We ran r2SCAN+rVV10 on rubidium hexafluorophosphate (RbPF₆) (R3̄, #148) and found that its E_form is -3.07 eV/atom.
When YPtIn (P6̄2m, #189) (non-spin-polarized) is calculated with r²SCAN, the cell volume per atom is 21.7 Å³ per atom.
When Be₂AsN₃ (Cmc2₁, #36) is calculated with r2SCANh, the E_form is -0.70 eV/atom.
We ran PBE on platinum trifluoride (PtF₃) (R3̄, #148) and found that its cell volume per atom is 14.6 Å³ per atom.
When BiFeSiO5 (C2/c) is calculated with r²SCAN, the largest local moment is 3.76 Bohr magnetons, the magnetic polarization J is 0.00 T and the energy of the lowest non-ferromagnetic order relative to the ferromagnetic state is -159 meV per magnetic atom.
When Pt4Se3Cl2 (I-4m2) is calculated with r2SCAN+rVV10, the cell volume per atom is 21.8 Å³ per atom.
When Na₄Ni₃FeO₈ (R3̄m, #166) is calculated with r2SCAN+U, the calculated band gap is 0.00 eV.
We ran r²SCAN on LiGaS2 (Pna21) and found that its calculated density is 2.91 g cm⁻³, its energy above the convex hull of competing phases is -103 meV per atom and its cohesion energy is 3.77 eV/atom. In the lab, LiGaS2 (Pna21) shows a density of 2.94 g/cm³ (calculated X-ray density).